Calculated properties

Calculations on SnSi₇C₈ (No. 216) with DFT-r2SCAN yield an E_form of -0.15 eV atom⁻¹.
With DFT-PBEsol, we obtain for Y₂Cu₃In (No. 8) an E_form of -0.30 eV atom⁻¹.
Calculations on Mg2ZnHgS4 (P-42m) with DFT-HSE06 yield an E_form of -1.08 eV atom⁻¹.
Calculations on Zr2TiNbN4 (P3m1) with r2SCAN+SOC yield an E_form of -1.68 eV atom⁻¹.
With DFT-PBEsol, we obtain for KLiWO4 (I-4) an E_form of -2.26 eV atom⁻¹.
Calculations on BaO₄ (No. 10) with rVV10 yield an E_form of -1.18 eV atom⁻¹.
Calculations on AuBS₂ (No. 122) with DFT (LDA) yield an E_form of -0.21 eV atom⁻¹.
Calculations on YMg₃Pt₄Sb₄ (No. 215) with DFT-PBEsol yield an E_form of -0.82 eV atom⁻¹.
Calculations on Zn₂Cd₃S₃Te₂ (No. 5) with DFT-r2SCAN yield an E_form of -0.72 eV atom⁻¹.
With PET-OMAD-S (machine-learned potential), we obtain for In₂BAlAs₄ (No. 160) an E_form of 0.02 eV atom⁻¹.
Calculations on SnGeSeTe (No. 160) with DFT-PBEsol yield an E_form of -0.26 eV atom⁻¹.
Calculations on La2AuZnAg2 (Cm) with MACE-MPA-0 (machine-learned potential) yield an E_form of -0.49 eV atom⁻¹.
With DFT-HSE06, we obtain for Ge₃Si (No. 12) (remark: doubtful: it includes the strain energy of another functional's geometry) an E_form of 0.01 eV atom⁻¹.
Calculations on Ba₂NH (No. 164) with DFT-r2SCAN yield an E_form of -0.68 eV atom⁻¹.
With optPBE-vdW, we obtain for In2AlSb3 (Cm) an E_form of 0.03 eV atom⁻¹.
Calculations on Ba₂HFCl₂ (No. 115) with TPSS yield an E_form of -2.50 eV atom⁻¹.
Calculations on BaGeS₂ (No. 6) with DFT-PBEsol yield an E_form of -1.26 eV atom⁻¹.
With PET-OMAD-S (machine-learned potential), we obtain for Ti₅Nb (No. 189) an E_form of 0.04 eV atom⁻¹.
Calculations on LiS8 (C2) with AM05 yield an E_form of -0.04 eV atom⁻¹.
With r2SCAN+rVV10, we obtain for CaBi₂O₆ (No. 162) (remark: doubtful: it includes the strain energy of another functional's geometry) an E_form of -1.55 eV atom⁻¹.
With DFT-HSE06, we obtain for MgZn₄Te₂Se₃ (No. 1) (remark: doubtful: it includes the strain energy of another functional's geometry) an E_form of -0.84 eV atom⁻¹.
Calculations on LiYTe₂ (No. 156) with DFT-PBEsol yield an E_form of -1.28 eV atom⁻¹.
With PET-MAD-S 1.6 (machine-learned potential), we obtain for NaK₂Br₃ (No. 139) an E_form of -2.00 eV atom⁻¹.
Calculations on Mo₃Bi (No. 223) with SCAN+rVV10 yield an E_form of 0.52 eV atom⁻¹.
With RPA@r2SCAN, we obtain for BiTaO₄ (No. 8) an E_form of -2.29 eV atom⁻¹.
With vdW-DF3-opt2, we obtain for AuGeP₂ (No. 122) an E_form of 0.04 eV atom⁻¹.
Calculations on YHBr₂ (No. 194) with DFT (LDA) yield an E_form of -1.86 eV atom⁻¹.
Calculations on BaSr₂CaSeS₃ (No. 6) with SG4 (remark: doubtful: it includes the strain energy of another functional's geometry) yield an E_form of -2.01 eV atom⁻¹.
Calculations on Zr₂TaRu₆Al₃ (No. 65) with DFT-PBEsol yield an E_form of -0.65 eV atom⁻¹.
Calculations on Nb₂Ni (No. 140) with DFT-PBEsol yield an E_form of -0.18 eV atom⁻¹.
With revTPSS, we obtain for VFe2 (I4/mmm) (remark: doubtful) an E_form of -0.14 eV atom⁻¹.
Calculations on HfWSe₂Te₂ (No. 187) with r2SCAN+rVV10 yield an E_form of -0.54 eV atom⁻¹.